Computed values

With r2SCAN+rVV10, we obtain for P₂NHF₄ in P2₁/c, no. 14 an electrons per atom (filled shells, F 2p) of 5.5 and a band centre from the valence band top (filled shells, F 2p) of -5.23 eV. Calculations on AuY₄C₂ in Cmcm, no. 63 with r2SCAN yield a mean Bader basin volume (Y) of 16.6 Å³, a mean Bader basin volume (Au) of 36.4 Å³ and a mean Bader basin volume (C) of 21.6 Å³. Calculations on ZnMn₈Ta₃ in P3m1, no. 156 with r2SCAN yield a resistivity times mean free path along worst axis of 60.5 ×10⁻¹⁶ Ω m². Calculations on PdErSb in F-43m, no. 216 with r2SCAN yield an elastic constant (C11) of 159 GPa, an elastic constant (C12) of 70.9 GPa and an elastic constant (C44) of 54.1 GPa. With r2SCAN+U, we obtain for Ti₂FeCsO₆ in C2/c, no. 15 a volume of 16.7 Å³ per atom. With r2SCAN+rVV10 shifted to the HSE06 gap, we obtain for C₁₄H₈N₂S₂ in P2₁/c, no. 14 a refractive index at long wavelengths of 2.07, an electronic permittivity of 4.29, a refractive index at 589 nm of 2.24, a birefringence at long wavelengths of 0.259, a birefringence at 589 nm of 0.345 and a Abbe number of 6.1. Calculations on BiGaPd₂Hf₂ in I-42d, no. 122 with r2SCAN yield a bulk modulus of 127 GPa. With r2SCAN, we obtain for Y₈NSe₃S₄ in R-3m, no. 166 a formation energy of -2.08 eV per atom. Calculations on GeSiS₄ in I-4, no. 82 with r2SCAN yield a distance to the next valence band of 0.19 eV. With r2SCAN+rVV10 shifted to the HSE06 gap, we obtain for NbSnCl₆ in C2/m, no. 12 a refractive index at 589 nm (at 46° from a) of 1.72, a refractive index at 589 nm (nearly perpendicular to the ac plane) of 1.99 and a refractive index at 589 nm (at 31° from c) of 2.16. Calculations on SnInAu in P-1, no. 2 with HSE06 yield a calculated band gap of 0.00 eV. Calculations on SrAu2(SO4)4 in C2/c with HSE06 yield a calculated band gap of 3.50 eV.